First-principles data

Calculations on Ga interstitial migration in CoSi2 (cobalt disilicide) [Fm-3m, #225] with r2SCAN yield a Bader charge of Ga in the lowest-energy configuration of -0.29 e, a local magnetic moment on Ga in the most stable configuration of 0 Bohr magnetons, a relaxation volume in the lowest-energy state of 13.2 Å³, a shortest Ga-Co distance in the lowest-energy state of 2.44 Å and a shortest Ga-Si distance in the lowest-energy state of 2.46 Å.
Calculations on Ga migration by the vacancy mechanism in Nb2N [P-31m] (on Nb's site, paired with a vacancy of Nb) with r2SCAN yield a QB(Ga, TS) from Bader charge analysis of -0.11 e, a transition-state gallium magnetic moment of 0 Bohr magnetons, a relaxation volume ΔV_rel at the transition state of -0.9 Å³, a d_min(Ga-N) at the TS of 2.15 Å and a d_min(Ga-Nb) at the TS of 2.65 Å.